{"formula": "Cs₂CuNiCl₆", "sg": "P3̄m1", "xc": "r²SCAN", "density [g/cc]": 3.721, "mean NN distance [Å]": 2.652, "unit-cell parameter a [Å]": 7.212, "lattice parameter c [Å]": 5.951, "mean Cs-site bond distance (CN = 12) [Å]": 3.671}
{"formula": "Co₃B₂", "sg": "Imma", "xc": "GGA-PBEsol", "density [g/cc]": 7.535, "mean NN distance [Å]": 1.944, "unit-cell parameter a [Å]": 2.534, "b-axis lattice constant [Å]": 5.339, "lattice parameter c [Å]": 12.93, "mean first-shell distance at the Co site [Å]": 1.997}
{"formula": "LiIrF₆", "sg": "R3̄m", "xc": "r²SCAN", "density [g/cc]": 5.103, "mean NN distance [Å]": 1.983, "unit-cell parameter a [Å]": 7.098, "lattice parameter c [Å]": 7.006, "mean Li-site bond distance (CN = 12) [Å]": 2.699}
{"formula": "ordered Ge₀.₈₇₅Sn₀.₁₂₅", "sg": "P4̄3m", "xc": "r²SCAN", "density [g/cc]": 5.352, "mean NN distance [Å]": 2.496, "unit-cell parameter a [Å]": 5.795, "mean Sn-site bond distance (CN = 4) [Å]": 2.593}
{"formula": "URh2Ge2", "sg": "Fmmm", "xc": "GGA-PBEsol", "density [g/cc]": 11.63, "mean NN distance [Å]": 2.559, "unit-cell parameter a [Å]": 5.719, "b-axis lattice constant [Å]": 5.726, "lattice parameter c [Å]": 10.28, "mean Ge-site bond distance (CN = 5) [Å]": 2.434}
{"formula": "Pd₂AuMg", "sg": "P4₂/mmc", "xc": "r²SCAN", "density [g/cc]": 11.31, "mean NN distance [Å]": 2.719, "unit-cell parameter a [Å]": 6.478, "lattice parameter c [Å]": 6.075, "mean Mg-site bond distance (CN = 14) [Å]": 2.913}
{"formula": "KBiHf₂O₆", "sg": "R3", "xc": "HSE", "density [g/cc]": 8.342, "mean NN distance [Å]": 2.126, "unit-cell parameter a [Å]": 5.780, "lattice parameter c [Å]": 14.47, "mean first-shell distance at the Hf site [Å]": 2.054}
{"formula": "Hf₃PtS₆Se₂", "sg": "P3m1", "xc": "r²SCAN+rVV10", "density [g/cc]": 6.638, "mean NN distance [Å]": 2.524, "unit-cell parameter a [Å]": 3.638, "lattice parameter c [Å]": 23.60, "mean Hf-site bond distance (CN = 6) [Å]": 2.557}
{"formula": "Mn5Co3Ni6", "sg": "Cm", "xc": "GGA-PBEsol", "remark": "doubtful", "density [g/cc]": 9.268, "mean NN distance [Å]": 2.393, "unit-cell parameter a [Å]": 20.40, "b-axis lattice constant [Å]": 2.440, "lattice parameter c [Å]": 5.799, "conventional unit-cell parameter β [deg]": 93.91}
{"formula": "SiSe₃", "sg": "P2₁/m", "xc": "r²SCAN+rVV10", "density [g/cc]": 4.386, "mean NN distance [Å]": 2.360, "unit-cell parameter a [Å]": 6.287, "b-axis lattice constant [Å]": 3.402, "lattice parameter c [Å]": 9.739, "conventional unit-cell parameter β [deg]": 105.6}
{"formula": "CdHg2ZnO4", "sg": "Cmmm", "xc": "r²SCAN", "density [g/cc]": 10.03, "mean NN distance [Å]": 2.195, "unit-cell parameter a [Å]": 6.715, "b-axis lattice constant [Å]": 9.389, "lattice parameter c [Å]": 3.378, "mean Hg-site bond distance (CN = 6) [Å]": 2.391}
{"formula": "Ta₄AuC₂P", "sg": "P6̄m2", "xc": "r²SCAN", "density [g/cc]": 14.30, "mean NN distance [Å]": 2.322, "unit-cell parameter a [Å]": 3.239, "lattice parameter c [Å]": 12.47, "mean P-site bond distance (CN = 6) [Å]": 2.542}
{"formula": "Na₉PTe₃", "sg": "Pm3̄m", "xc": "GGA-PBEsol", "density [g/cc]": 2.796, "mean NN distance [Å]": 2.945, "unit-cell parameter a [Å]": 7.170, "mean P-site bond distance (CN = 8) [Å]": 2.802}
{"formula": "NbMoWPt2Si6", "sg": "P1", "case": "P1 order with 100% unlike pairs", "xc": "r²SCAN", "density [g/cc]": 9.723, "mean NN distance [Å]": 2.502, "unit-cell parameter a [Å]": 4.722, "b-axis lattice constant [Å]": 6.646, "lattice parameter c [Å]": 11.09}
{"formula": "C₇H₇IO₄", "sg": "P1̄", "xc": "HSE06+D3", "density [g/cc]": 2.122, "mean NN distance [Å]": 1.164, "unit-cell parameter a [Å]": 4.080, "b-axis lattice constant [Å]": 8.351, "lattice parameter c [Å]": 13.15, "mean first-shell distance at the I site [Å]": 2.081}
{"formula": "MoWIr₄Al₂", "sg": "P4/mmm", "xc": "r²SCAN", "density [g/cc]": 16.17, "mean NN distance [Å]": 2.626, "unit-cell parameter a [Å]": 4.017, "lattice parameter c [Å]": 7.018, "mean Al-site bond distance (CN = 12) [Å]": 2.669}
{"formula": "Mn₂Sb₃", "sg": "R3̄c", "xc": "GGA-PBEsol", "density [g/cc]": 7.947, "mean NN distance [Å]": 2.539, "unit-cell parameter a [Å]": 6.489, "lattice parameter c [Å]": 16.34, "mean Mn-site bond distance (CN = 6) [Å]": 2.570}
{"formula": "Pd₄Tl₃", "sg": "R3̄", "xc": "r²SCAN", "density [g/cc]": 13.09, "mean NN distance [Å]": 2.762, "unit-cell parameter a [Å]": 12.70, "lattice parameter c [Å]": 5.660, "mean Tl-site bond distance (CN = 14) [Å]": 3.184}
{"formula": "CaMg₂BN₃", "sg": "I4/mmm", "xc": "GGA-PBEsol", "density [g/cc]": 2.789, "mean NN distance [Å]": 1.819, "unit-cell parameter a [Å]": 4.571, "lattice parameter c [Å]": 16.12, "mean first-shell distance at the Ca site [Å]": 2.212}
{"formula": "LiFeSe2", "sg": "P63mc", "xc": "GGA-PBEsol", "density [g/cc]": 5.642, "mean NN distance [Å]": 2.458, "unit-cell parameter a [Å]": 3.554, "lattice parameter c [Å]": 11.88, "minimum Fe–neighbor distance d_min [Å]": 2.392}
{"formula": "C₇H₃F₂P", "sg": "P2₁/m", "xc": "r²SCAN+D3(BJ)", "density [g/cc]": 1.535, "mean NN distance [Å]": 1.248, "unit-cell parameter a [Å]": 3.847, "b-axis lattice constant [Å]": 7.659, "conventional unit-cell parameter β [deg]": 90.17, "mean first-shell distance at the P site [Å]": 1.547}
{"formula": "Co₇Pb", "sg": "I4/mmm", "xc": "GGA-PBEsol", "density [g/cc]": 10.93, "mean NN distance [Å]": 2.444, "unit-cell parameter a [Å]": 3.622, "lattice parameter c [Å]": 14.35, "mean first-shell distance at the Co site [Å]": 2.598}
{"formula": "AsNS2Cl6", "sg": "Immm", "xc": "HSE06+D3", "density [g/cc]": 2.348, "mean NN distance [Å]": 2.015, "unit-cell parameter a [Å]": 7.059, "b-axis lattice constant [Å]": 7.819, "lattice parameter c [Å]": 9.372, "mean As-site bond distance (CN = 6) [Å]": 2.248}
{"formula": "Ti5Ta4Co", "sg": "P4/mmm", "xc": "GGA-PBEsol", "density [g/cc]": 10.56, "mean NN distance [Å]": 2.740, "unit-cell parameter a [Å]": 3.062, "lattice parameter c [Å]": 17.14, "mean first-shell distance at the Ti site [Å]": 2.768}
{"formula": "Hf₃Zr₃GeSi₂", "sg": "P6̄2m", "xc": "r²SCAN", "density [g/cc]": 8.843, "mean NN distance [Å]": 2.779, "unit-cell parameter a [Å]": 7.381, "lattice parameter c [Å]": 3.733, "mean Zr-site bond distance (CN = 12) [Å]": 3.053}
{"formula": "ScTa₅", "sg": "C2/m", "xc": "r²SCAN", "density [g/cc]": 13.94, "mean NN distance [Å]": 2.826, "unit-cell parameter a [Å]": 10.58, "b-axis lattice constant [Å]": 3.309, "lattice parameter c [Å]": 6.849, "conventional unit-cell parameter β [deg]": 109.3}
{"formula": "TiPt₂Se₄Te₂", "sg": "Cm", "xc": "r²SCAN+D3(BJ)", "density [g/cc]": 8.029, "mean NN distance [Å]": 2.535, "unit-cell parameter a [Å]": 18.98, "b-axis lattice constant [Å]": 3.750, "lattice parameter c [Å]": 5.864, "conventional unit-cell parameter β [deg]": 90.37}
{"formula": "Sc₂SnN₃", "sg": "P3̄m1", "xc": "r²SCAN", "density [g/cc]": 5.891, "mean NN distance [Å]": 2.219, "unit-cell parameter a [Å]": 3.200, "lattice parameter c [Å]": 7.967}
{"formula": "Sr2LuSbO6", "sg": "C2/m", "xc": "r²SCAN", "density [g/cc]": 6.823, "mean NN distance [Å]": 2.115, "unit-cell parameter a [Å]": 10.00, "b-axis lattice constant [Å]": 5.799, "lattice parameter c [Å]": 5.836, "conventional unit-cell parameter β [deg]": 125.2, "measured": "Sr2LuSbO6 (cubic, Fm-3m): density 6.9 g/cm³"}
{"formula": "MgCdY₆In₄", "sg": "P4/mmm", "xc": "GGA-PBEsol", "density [g/cc]": 6.123, "mean NN distance [Å]": 3.201, "unit-cell parameter a [Å]": 3.685, "lattice parameter c [Å]": 22.55, "mean In-site bond distance (CN = 8) [Å]": 3.222}
{"formula": "C18H19Br2FeN6O3S2", "sg": "Cc", "xc": "rVV10", "density [g/cc]": 1.885, "mean NN distance [Å]": 1.220, "unit-cell parameter a [Å]": 8.728, "b-axis lattice constant [Å]": 22.86, "lattice parameter c [Å]": 11.44, "conventional unit-cell parameter β [deg]": 91.84}
{"formula": "WPb3S4Se4", "sg": "R3m", "xc": "r²SCAN", "density [g/cc]": 5.538, "mean NN distance [Å]": 2.485, "unit-cell parameter a [Å]": 7.823, "lattice parameter c [Å]": 21.21, "mean Pb-site bond distance (CN = 6) [Å]": 3.049}